Computed values

Formula	Case	Theory	Remark	Result
transition state for formation of W(SiH3)Cl4 and SiH3Cl from WCl5 and Si2H6 by homogeneous vapor-phase silylation	doublet path	ωB97X-D3(BJ)	-	magnitude of the imaginary vibrational frequency 200 cm^-1; W–H bond length (additional bond between the reactants) 1.84 Å; Mayer bond order for the additional inter-reactant W-H bond 0.43; net charge of the first reactant fragment from Hirshfeld population analysis -0.06 e; α minus β electron population on the first reactant's atoms 0.48
NH2 on clean Si0.5Ge0.5(100), p(2×2) reconstruction with asymmetric (buckled) dimers	coverage 0.82 per nm², intact	ωB97M-V//r²SCAN+rVV10	the same calculation in r2SCAN+rVV10 missed its lab check; one random arrangement of the alloy	ΔE_ads (negative means binding) -3.74 eV
bare Ru(0001) surface	reaction [C6H17N2Si]* + MoO2Cl2 → Cl* + [C6H17N2Si]MoO2Cl* at a full inhibitor layer of bis(dimethylamino)dimethylsilane (bound by SiMe2(NMe2)2 → SiC6H17N2* + ½ H2; 1.9 per nm²), 1.57 nm² cell	rev-vdW-DF2//r²SCAN+rVV10	not checked against measurements; from a constrained structure, not a true saddle	transition-state level, with the zero of energy at the separated reactants 0.24 eV
acac* + N2H4* → Hacac* + NH2NH* on Rh(211)	Hacac: acetylacetone (enol), acac: acetylacetonate	harmonic transition-state theory on rev-vdW-DF2	this method missed its lab check on barriers	log10(k_rev/s⁻¹) at 300 °C, per site at unit coverages 8.2
bare RuAl (110) substrate	C atom (bonded to O and Co) of intact adsorbed Co(CO)3(NO), coverage 1.00 per nm²	r²SCAN+rVV10	at best metastable, as a reacted form is lower	length of the C–O bond 1.14 Å; length of the C–Co bond 1.77 Å; vertical position with respect to the top non-H surface atom prior to adsorption 3.5 Å
β-ZrF4 (100) facet	reaction Zr* + 4 F* + PMe3(g) → Zr vacancy + ZrF4(PMe3)(g) at a top Zr atom (originally bonded to 6 F), 1.54 nm² cell	ωB97M-V//r²SCAN+rVV10	not checked against measurements	overall reaction energy per removed atom 2.63 eV
tetragonal MgF2	C at an interstitial site	HSE	-	shortest C–F bond length, q = +4 1.30 Å; shortest C–F bond length, q = +2 1.39 Å; shortest C–F bond length, q = 0 1.35 Å; shortest C–F bond length, q = -1 1.50 Å
shorted FeCAP made of (001)-oriented Pca21 HfO2 and (111)-oriented, vanadium-terminated VN electrodes	8 cation planes thick, rock-salt VN strained to fit the film, abrupt single-domain model, polarization counted from cubic fluorite	PBEsol with a finer k-mesh on r²SCAN+rVV10 geometries	the same calculation in r2SCAN+rVV10 missed its lab check; includes any change in the interface's bonding	ΔφBn on switching P from pointing toward the electrode to pointing away from it -0.31 eV